DFT results

Si, Mg$_{\mathrm{Si}}$ center, charge -1, spin 1/2, about C3v symmetry, nucleus: Si with 4 Si at 2.35 to 2.36 Å, 3.65 Å from the atom with the most spin, mean of 3 alike by PBEsol on HSE06 geometries (remark: the isotropic part lacks core polarization) => isotropic ²⁹Si hyperfine parameter A$_{iso}$ -16.9 MHz, ²⁹Si dipolar hyperfine coupling T (A∥ = a$_{iso}$ + 2T) -4.19 MHz